Computed values

We ran r²SCAN on In on Zn's site in zinc-blende ZnS (F-43m) (remark: this charge state isn't settled) and found that its distance from the In atom to its nearest neighbour, S (charge 0) is 2.59 Å and its displacement of the In atom from the lattice site (charge 0) is 0.16 Å.